HSE06 gives Ca8PoS7 in R-3m a calculated E_gap of 1.06 eV. r2SCAN+DMFT on the frontier bands at 600 K, paramagnetic predicts that cubic SrVO3 (bands: r2scan, kelvin: 600) has a paramagnetic gap from DMFT on the frontier bands of 0.0 eV. r²SCAN predicts that Sc2B3C3 in P6_3/mcm has a ρ of 3.48 g/cm^3, an energy relative to competing phases of 97 meV per atom, an E_coh per atom of 6.70 eV per atom and a N(E_F) of 0.27 per eV per atom. r2SCAN+rVV10 gives a (210)-oriented surface of Zn4GeTe5 in I-4 a surface energy per unit area of 0.31 J m⁻². derived from HSE06, and from the study of a defect (r2SCAN+rVV10, against HSE06's band edges, with one trapped carrier's self-interaction removed) gives the Li_Zn defect in Cd2Zn2PSe2I in Pc a depth of the dopant acceptor level from the nearest band edge of 0.78 eV. r2SCAN+rVV10 predicts that a (211)-oriented surface of TlAuS2 in P4_2/m (remark: a learned potential puts a cut that couldn't be used 0.07 J/m² lower) has an IE (semilocal DFT) of 6.38 eV and an EA (semi-local DFT) of 4.63 eV. r2SCANh gives MgSnAs2 in P-4m2 a ΔE_f of -0.41 eV per atom. PBEsol predicts that a neutral N vacancy in KHf2N3 in I4/mmm (N-rich) has a defect formation enthalpy ΔH_f of 3.74 eV. QSGW with the vertex predicts that CdSiN2 in Pna2_1 has a QP energy gap at the vertex-corrected QSGW level of 3.47 eV and a vertex-corrected QSGW direct band gap of 4.06 eV. Experiment gives Ga2Se3 (phase not stated) a cohesive energy of 3.37 eV per atom (heats of formation). r2SCAN+rVV10 predicts that orthorhombic gallium sesquiselenide has a ρ of 5.04 g/cm^3, an energy relative to competing phases of 7 meV per atom and an E_coh per atom of 3.51 eV per atom. r²SCAN predicts that TmMg2 in P6_3/mmc has a ρ of 4.80 g/cm^3 and a N(E_F) of 0.81 per eV per atom. PBEsol predicts that LiRhAl2 in Cmme has a net spin moment of 0.00 Bohr magnetons per atom. r²SCAN predicts that BiZr8Te15 in C2/m has a shear modulus G of 15 GPa and a modulus of elasticity in tension of 36 GPa. r2SCAN+rVV10 predicts that δ-AuSn in P63/mmc has a bulk modulus of 92 GPa. r²SCAN predicts that Cu3In2Sn in P6/mmm has a net spin moment of 0.00 Bohr magnetons per atom. r2SCAN+rVV10 gives Ba5PtSe4 in I4/m a volume of 35.3 Å³/atom. r2SCAN+rVV10 predicts that CsK2TaSe4 in Ama2 has a volume of 36.3 Å³/atom. HSE06 predicts that RbNbSe2 in P6_3/mmc has a calculated E_gap of 1.20 eV. r²SCAN gives a (010)-oriented surface of LiCaYMoO6 in Pc a surface energy per unit area of 0.85 J m⁻². r2SCAN+U ΔSCF, scaled to measurement gives Ba2CaO2F2 in I4/mmm an est. first 4f-to-5d transition energy of Ce(III) in absorption of 2.52 eV. r²SCAN gives ThCr2Si2-type BaRu2As2 a ρ of 7.56 g/cm^3, an E_coh per atom of 4.89 eV per atom and a N(E_F) of 0.338 per eV per atom. r2SCAN+rVV10 gives KPb5ScO12 in Pnma a ΔE_f of -1.43 eV per atom. r2SCAN+U+rVV10 gives ilmenite-type TiSnO3 in R-3 a ρ of 4.68 g/cm^3 and an energy relative to competing phases of 30 meV per atom. r²SCAN gives YSc4O6 in Cmcm a bulk modulus of 177 GPa. r²SCAN predicts that a (20-21)-oriented surface of NiAs-type nickel monotelluride has a surface energy per unit area of 0.43 J m⁻². r2SCAN+rVV10 gives Li4GeSe4 in Pnma a ρ of 3.59 g/cm^3, an energy relative to competing phases of -13 meV per atom and an E_coh per atom of 3.45 eV per atom. r²SCAN gives a (10-10)-oriented surface of Co3Ni2BeGe3 in P6_3/mcm a vacuum work function of 4.94 eV. r2SCAN+rVV10 predicts that PtTiS4 in P3m1 has a net spin moment of 0.00 Bohr magnetons per atom. r²SCAN gives the H_i defect in D0a Cu3Al an interstitial hydrogen binding energy of -0.67 eV, a ΔV on adding one H atom of 2.9 Å^3 and a change in total magnetic moment of the cell on adding one H atom of 0.00 μB. r2SCAN+U gives K3MoO5 in I4/mcm a volume of 18.0 Å³/atom. r²SCAN predicts that Cu6SeS2 in Fd-3m has a volume of 15.3 Å³/atom. r²SCAN gives LiAlSn2F12 in R-3 a bulk modulus of 31 GPa.